Calculated properties

Task: estimate the rev-vdW-DF2 result for the reaction CH3Cl* → CH3* + Cl* on Al/Cu-terminated η2-CuAl(001) (axes b < c < a) (remark: not checked against measurements).
Answer: ΔE<sub>rxn</sub> (species adsorbed separately) -2.19 eV

Task: estimate the HSE06-D3(BJ)//r2SCAN+rVV10 with a ωB97M-V cluster correction result for the etch step (*Si)(*SiH)2SiF + F(g) → (*SiH)2SiF2 + *Si• (F• breaking the Si-Si back bond) on H/Si(110) at a coverage of one H on every top-layer Si atom (1.25 nm² surface cell) (remark: not checked against measurements).
Answer: product energy relative to the separated reactants -3.60 eV

Q: What does transition-state theory with Eckart tunneling on ωB97M-V//ωB97X-D3(BJ) give for the oxidative addition reaction Rh(CH<sub>2</sub>CHCH<sub>2</sub>)(CO)<sub>2</sub> + H<sub>2</sub>S → RhH(CH<sub>2</sub>CHCH<sub>2</sub>)(SH)(CO)<sub>2</sub> in the gas phase (remark: this method missed its lab check on rates; may be far slower at low pressure)?
A: The log10 of the per-collision reaction probability at 100 °C in the high-pressure limit is -13.5, the log10 of the per-collision reaction probability at 200 °C in the high-pressure limit is -11.6, the log10 of the per-collision reaction probability at 300 °C in the high-pressure limit is -10.3 and the log10 of the per-collision reaction probability at 400 °C in the high-pressure limit is -9.4.

Q: What does PBEsol on HSE06 geometries give for a nearest-neighbor N<sub>O</sub>–Li<sub>i</sub> pair in monoclinic gallium sesquioxide (charge +1, spin 1/2, on the O site with 3 Ga at a mean 1.87 Å, about C1 symmetry, nucleus: Ga with 5 O at 1.94 to 2.13 Å and 1 N at 1.95 Å, 1.95 Å from the atom with the most spin) (remark: the isotropic part lacks core polarization)?
A: The A<sub>iso</sub>(⁶⁹Ga) is -109 MHz and the axial hyperfine coupling constant b of ⁶⁹Ga (with A∥ = a + 2b) is 1.80 MHz.

Task: estimate the PBEsol on r2SCAN geometries result for K on Zr's site in ZrC [Fm-3m] (remark: not checked against measurements).
Answer: K impurity formation energy, referenced to bulk K and bulk Zr 9.61 eV

Q: What does HSE06 hybrid DFT give for Al on Ti's site next to F on O's site in rutile TiO2 [P42/mnm] (charge -1, spin 1/2, about C1 symmetry, nucleus: Ti with 6 O at 1.98 to 2.04 Å, with the most spin) (remark: not checked against measurements)?
A: The ⁴⁷Ti quadrupolar coupling constant is 33.8 MHz and the EFG asymmetry parameter η is 0.01.

Q: What does r2SCAN meta-GGA give for CdTe (cadmium(II) telluride) [F-43m, no. 216] (fully relaxed (111)[-1-12] shear deformation)?
A: The bond distance r_Cd–Te (bond with the largest elongation, shear strain 17.5%) is 2.869 Å, the bond distance r_Cd–Te (bond with the largest elongation, shear strain 21%) is 2.887 Å and the bond distance r_Cd–Te (bond with the largest elongation, shear strain 24.5%) is 2.908 Å.

Q: What does DD-PBE0 on HSE06 geometries give for Hg<sub>Hf</sub> in monoclinic hafnium(IV) oxide (charge -1, spin 1/2, about C1 symmetry, nucleus: Hf with 7 O at 2.01 to 2.32 Å, 4.65 Å from the atom with the most spin) (remark: the isotropic part lacks core polarization)?
A: The A<sub>iso</sub>(¹⁷⁷Hf) is 13.5 MHz and the dipolar ¹⁷⁷Hf hyperfine coupling constant T (A∥ = a<sub>iso</sub> + 2T) is 2.52 MHz.

Q: What does harmonic transition-state theory on rev-vdW-DF2 give for SiH<sub>2</sub>I<sub>2</sub>(ads) → SiHI<sub>2</sub>(ads) + H(ads) on TaSi<sub>2</sub>(10-12) (Si termination, F precoverage 15.7 nm⁻²) (surface cell area 1.53 nm²) (remark: this method missed its lab check on clean surfaces' barriers; the surface itself rearranges; it may split as it lands; the layer has a lower arrangement that the search missed; the layer rearranges into a lower form than its reference; the search may have missed a lower arrangement of the layer; may include a further rebuilding of the surface)?
A: The log10 of the forward rate constant in s⁻¹ at 200 °C is 0.0, the log10 of the forward rate constant in s⁻¹ at 300 °C is 2.1 and the log10 of the forward rate constant in s⁻¹ at 400 °C is 3.6.

Task: estimate the r2SCAN on HSE06 geometries result for boron at the silicon position complexed with vanadium at the silicon position in 4H-carborundum (4H polytype, charge -1, spin 1/2, on the hexagonal site of Si and the quasi-cubic site of Si, about C1 symmetry, nucleus: C with 1 B at 1.73 Å, 2 Si at 1.87 to 1.88 Å and 1 V at 1.95 Å, 1.95 Å from the atom with the most spin).
Answer: integrated spin magnetization in the atom's Voronoi volume -0.022 electrons

Task: estimate the r2SCAN+rVV10 result for monoclinic (P21/c) Hf0.5Zr0.5O2 with Sr on 6.25% of the cation sites and Nb on 12.5% of the cation sites (stress-free, one quasi-random Hf13Zr13Nb4Sr2O64 cell).
Answer: ECN(Nb) 6.2, average length of bonds to Nb 2.031 Å, ECN(Hf) 6.6, average length of bonds to Hf 2.128 Å, ECN(Zr) 6.7 and average length of bonds to Zr 2.141 Å

Task: estimate the PBEsol ΔSCF on r2SCAN+rVV10 geometries result for a C atom (in C2H6In; bonded to 3 H and In; C-In 2.15 Å) of the adsorbed product of the step O-H* + InMe3 → O-InMe2* + CH4 on a-Al<sub>2</sub>O<sub>3</sub> with OH coverage of 7.2 nm⁻² (at a coverage of 0.90/nm²) (remark: not checked against measurements; one small patch, and a learned potential made the glass; the surface is metastable, as it has a lower form; the product may have lower forms).
Answer: ΔE<sub>B</sub>(C 1s) relative to gas-phase TMIn (C bound to 3 H and In) 0.06 eV